1. Hf3Sn2SSe9 (space group P3m1): rVV10 (remark: without LO-TO splitting) ω$_{max}$(Γ) 279 1/cm
2. barium aluminum niobate (Ba$_2$AlNbO$_6$) (space group Fm$\bar{3}$m): M06-SX calculated band gap E$_g$ 5.07 eV
3. ZrRh2Ga (space group I4/mmm): DFT-PBEsol incompressibility 201 GPa
4. In$_6$N$_2$P$_2$SbAs (space group P1): hybrid DFT (HSE06) (remark: doubtful: it includes the strain energy of another functional's geometry) ΔH$_f$ -0.04 eV per atom